According to M06-2X, Cd5OSe4 (I-4m2) has a calculated E_gap of 3.70 eV.

At the ωB97X level, Rb2O (P4_2/mnm) shows a calculated E_gap of 5.54 eV.

According to DFT-HSE06, V5Pt (C2/m) has a calculated E_gap of 0.00 eV.

Measurements on YOH (fcc) find an optical gap of 3.6 eV (film, direct allowed transitions, approximate value). According to RS-DDH, YOH (R-3m) has a calculated E_gap of 4.70 eV.

According to r²SCAN+D3(BJ)-ATM, SrSnF6 (P312) (strained +3.6% in shear between [11-20] and [1-100]) has a calculated E_gap of 6.59 eV.

At the HSEsol level, Cu3As2O8 (P-1) (remark: not the ground state) shows a calculated E_gap of 3.23 eV.

According to PBEsol+DMFT, NbZn (P2_1/m) has a calculated E_gap of 0.00 eV.

According to mBJ, O3-NaCoO2 (R-3m) has a calculated E_gap of 3.98 eV.